With DFT (LDA), we obtain for ZrIn3 intermetallic (I4/mmm) a density of states within about 0.2 eV of the Fermi level of 0.343 states/eV per atom and a mean Fermi velocity of 6.423 10⁵ m/s.
With hybrid DFT (HSE06), we obtain for Hf3B4 (hafnium boride) (Immm) (at 10 GPa) a density of states within about 0.2 eV of the Fermi level of 0.204 states/eV per atom.
Calculations on Pt5Ni3 intermetallic (Cmmm) with DFT (PBEsol) yield a density of states within about 0.2 eV of the Fermi level of 1.608 states/eV per atom, a spin polarisation near the Fermi level of -41.25 % and a largest spin moment on one atom of 0.648 μB.
With r²SCAN+rVV10, we obtain for Ta5WCo4 intermetallic (P4/mmm) (remark: doubtful: a missing or small moment may come from starting with too little spin, or none) a density of states within about 0.2 eV of the Fermi level of 1.047 states/eV per atom.
Calculations on RuCoPtPd intermetallic (Pmmm) (on the lattice of FeCoPtPd) with r²SCAN-L yield a density of states within about 0.2 eV of the Fermi level of 1.244 states/eV per atom, a mean Fermi velocity of 3.206 10⁵ m/s, a spin polarisation near the Fermi level of -19.54 % and a largest spin moment on one atom of 1.879 μB.
Calculations on NbWMoSe6 (niobium tungsten molybdenum selenide) (Cm) (-1% biaxial strain in the (010) plane) with HSE12 yield a density of states within about 0.2 eV of the Fermi level of 0.287 states/eV per atom.
With DFT (PBEsol), we obtain for VAu intermetallic (P4/mmm) (remark: not the ground state; doubtful) a density of states within about 0.2 eV of the Fermi level of 1.301 states/eV per atom and a mean Fermi velocity of 3.426 10⁵ m/s.
Calculations on Ir3Si2 (iridium silicide) (P-3m1) (-1% biaxial strain in the (0001) plane) with hybrid DFT (HSE06) yield a density of states within about 0.2 eV of the Fermi level of 0.169 states/eV per atom.
With r²SCAN+rVV10, we obtain for B19 TiPt (Pmma) a density of states within about 0.2 eV of the Fermi level of 0.869 states/eV per atom and a mean Fermi velocity of 3.607 10⁵ m/s.
Calculations on HfTe2 (hafnium telluride) (P63mc) (+0.8% biaxial strain in the (0001) plane) with r²SCAN+D3(BJ) yield a density of states within about 0.2 eV of the Fermi level of 0.158 states/eV per atom, an energy relative to the unstrained cell of 0.959 meV/atom and a mean in-plane stress, positive in tension of 0.702 GPa.
Calculations on Y4SnWS2 (yttrium tin tungsten sulfide) (P2/m) with HSE03 yield a density of states within about 0.2 eV of the Fermi level of 0.455 states/eV per atom.
Calculations on Sc2HfNiCu2Al3 (Amm2) (+3.6% biaxial strain in the (001) plane, other dimensions held) with MS-PBEl yield a density of states within about 0.2 eV of the Fermi level of 0.626 states/eV per atom.